Simulation summary

Calculations on an O atom (neighbours Ga at 1.84 Å (which has 4 O), Ga at 1.86 Å (4 O), Ga at 1.98 Å (3 O); 2.16 Å from the defect) at an O vacancy (charge 0; the missing O was bonded to 3 Ga; nearest metals Ga at 1.4 Å, Ga at 1.6 Å, Ga at 2.3 Å, Ga at 3.1 Å and Ga at 3.6 Å) in non-crystalline Ga<sub>2</sub>O<sub>3</sub> with LAK ΔSCF on r²SCAN geometries (remark: not checked against measurements; a learned potential made the glass) yield a core-level O 1s binding-energy shift (relative to its element's mean in the defect-free film) of 0.74 eV.
With B3LYP-D4/C-PCM, we obtain for the third transition state in the aqueous cleavage of the Si-C bond of Si(OH)2F-CH2SiH3 (a cluster model of SiC or SiCO) by NH2O⁻ (3 further explicit waters, etchant at 1 mol/L, associative path; at this point: Si-C breaks and H transfer) a Si-C distance (bond to the leaving group) of 2.543 Å and a magnitude of the imaginary frequency of 520 cm-1.
Calculations on Al interstitial at the perfect screw dislocation in Si in Fd-3m (Burgers vector 1/2⟨110⟩, line along ⟨110⟩, core structure: glide set, reconstructed with a double period, one defect per 15.4 Å of line) with HSE06 on r²SCAN geometries (remark: not checked against measurements) yield a most stable charge state (at the core, Fermi level at mid-gap) of 0.00 e, a most stable charge state (in the bulk, Fermi level at mid-gap) of 1 e, a transition level above the bulk valence band (+1/0, at the core) of 0.45 eV, a transition level above the bulk valence band (0/-1, at the core) of 0.70 eV and a transition level above the bulk valence band (+2/+1, in the bulk) of 0.22 eV.
Calculations on one impact of a neutral 25 eV Ar atom on hydroxylated m-HfO<sub>2</sub> (001) with bridging OH at 7.6 per nm² (incident along the normal, aimed at a point 0.1 Å from the highest Hf atom, on a line that passes 1.83 Å from O at the top and 1.78 Å from O 0.3 Å below the top, slab at 0 K) with r²SCAN molecular dynamics (remark: not checked against measurements; one trajectory, not a mean) yield a number of the slab's bonds left broken (between the atoms that remain, after relaxing) of 0.00.
Calculations on the reaction InMe3 → InMe2* + Me* (dissociative adsorption) on bare monoclinic WO<sub>3</sub>(001) (1.08 nm² surface cell) with HSE06-D3(BJ)//r²SCAN+rVV10 (remark: r2SCAN+rVV10 missed its lab check on barriers; a higher saddle may lie on the way; a lower path may exist; the saddle covers only a later part of the step) yield an activation barrier (from the start of the path) of 0.43 eV, a transition-state energy (relative to the separated reactants) of -0.38 eV and an overall barrier (largest rise from any state to a later one) of 0.45 eV.
Calculations on a freestanding (111) thin film (t = 1.24 nm) of TiSi<sub>2</sub> in Fddd (a<b<c axis convention, 20 atomic layers, both sides ending in Si with the cut 0.28 Å above the next Si layer, ordered layer of adsorbed F (4.4 atoms/nm²) on the top surface) with PBEsol on rescaled r²SCAN geometries (remark: this method missed its lab check on elements' work functions) yield a work function (mean of the top and bottom faces) of 5.11 eV.
Calculations on an O atom (bonded to 4 In; to 3 In without the defect; 3.73 Å from the defect) at an O vacancy (charge +2; the missing O was bonded to 3 In; nearest metals In at 2.1 Å, In at 2.1 Å, In at 2.7 Å, Zn at 3.0 Å and In at 3.8 Å) in amorphous In-Zn oxide (In:Zn = 5:1) with HSE06 on r²SCAN geometries (remark: such values missed their lab check; a learned potential made the glass) yield a quadrupole coupling C_Q of ¹⁷O of -1.90 MHz.
With DFT (LDA), we obtain for Sr+Zr co-substituted GaN in the zinc blende structure (cation site fractions: Sr 12.5%, Zr 12.5%) (stress-free, Ga<sub>36</sub>Sr<sub>6</sub>Zr<sub>6</sub>N<sub>48</sub> SQS supercell, one configuration) (remark: not checked against measurements) a lattice constant a of 4.635 Å.
With r²SCAN+rVV10, we obtain for the band of the bend of OH bonded to Ga (the lower in wavenumber of 2 such; one mode per cell) at the reacting site before the step O-H* + AlMe3 → O-AlMe2* + CH4 on amorphous InGaZnO<sub>4</sub> with 6.9 OH/nm² (cell area 1.2 nm²) (remark: not checked against measurements; one small patch, and a learned potential made the glass) an infrared intensity (per cell, field normal to the surface) of 29 km/mol.
Calculations on the Li-Sc pair (Li<sub>i</sub>–Sc<sub>Ga</sub>) in GaN (charge +1, atom: Li with 3 N at 1.90 to 1.94 Å and 6 Ga at 2.29 to 2.42 Å, part of the defect) with r²SCAN ΔSCF (remark: such values missed their lab check, which had only other elements) yield a core-level Li 1s binding-energy shift (relative to Li on Ga's site at charge -2) of 3.68 eV, an initial-state part of the Li 1s shift (relative to Li on Ga's site at charge -2) of 4.15 eV and a final-state (screening) part of the Li 1s shift (relative to Li on Ga's site at charge -2) of -0.47 eV.
With DFT (r2SCAN), we obtain for an In atom (bonded to 5 O at 2.08 to 2.22 Å) in amorphous oxide with a metal composition of In:Ga:Zn = 5:1:3 (pristine, quenched model 6) (remark: such values missed their lab check, which had only other elements; a learned potential made the glass) a quadrupole coupling C_Q of ¹¹⁵In of 106 MHz and a field-gradient asymmetry η of 0.04.
Calculations on a Tc-on-Sn substitution (Tc<sub>Sn</sub>) in rutile SnO<sub>2</sub> in P4<sub>2</sub>/mnm (charge 0, spin 3/2, about D2h symmetry, nucleus: Sn with 6 O at 2.06 to 2.07 Å, 3.71 Å from the atom with the most spin, mean of 4 alike, the higher in isotropic coupling's size of 2 such) with hybrid DFT (HSE06) (remark: the isotropic part lacks core polarization) yield a principal ¹¹⁹Sn hyperfine value (smallest in size) of -33.3 MHz, a principal ¹¹⁹Sn hyperfine value (middle in size) of -33.6 MHz and a principal ¹¹⁹Sn hyperfine value (largest in size) of -37.7 MHz.
With DFT (r2SCAN), we obtain for a Sb-on-C substitution (Sb<sub>C</sub>) in Ti<sub>3</sub>SiC<sub>2</sub> in P6<sub>3</sub>/mmc (remark: not checked against measurements) a solution energy (against bulk Sb and diamond) of 6.89 eV.
Calculations on an O atom (bonded to 1 Al at 1.71 Å and 2 Zr at 1.99 to 2.74 Å; bonded to the added Al; 2.1 Å into the monoclinic ZrO2(010) from the electrode's outer plane) at Al on Ti's site (1.0 Å outside the electrode's outer plane) in a stack of MIM structure with a monoclinic ZrO<sub>2</sub>(010) dielectric, TiN(001) electrodes and 5.5 × 10¹⁴ cm⁻² of excess O with r²SCAN ΔSCF (remark: atoms' shifts narrowly missed their lab check; one small model of the interface; atoms move off their sites) yield a core-level O 1s binding-energy shift (relative to the same atom without the defect) of 0.54 eV.
Calculations on a 5-atom In cluster on α-cristobalite SiO2(101) with 2.4 OSiMe3 and 2.4 OH per nm² (lowest form found, unreacted with the surface) with rev-vdW-DF2 (remark: the same calculation in r2SCAN+rVV10 missed its lab check; may include a change of the surface itself; an atom lies within the surface; rests on an intact structure that is metastable against reacting with the surface; a cluster changed between flat and heaped in this method; the flat form may be barely stable, or a saddle) yield a binding energy per atom against free atoms (positive if bound) of 1.46 eV and an energy to split into adsorbed clusters of 3 and 2 atoms of 2.06 eV.
With r²SCAN+rVV10, we obtain for an orthorhombic (Pca2_1) ZrO<sub>2</sub>(001) ferroelectric capacitor with Mo(110) electrodes at zero bias (8-cation-layer film, bcc Mo coherently strained to the film, atomically sharp interfaces, monodomain, polarization referenced to cubic fluorite, top interface: −1/2 O and +1/2 N per outermost cation, polarization toward the top interface) (remark: the same calculation in HSE06 missed its lab check) an electron barrier (interface that the polarization points away from) of 1.34 eV, an electron barrier (interface that the polarization points toward) of 0.61 eV, a hole barrier (interface that the polarization points away from) of 3.10 eV and a hole barrier (interface that the polarization points toward) of 3.83 eV.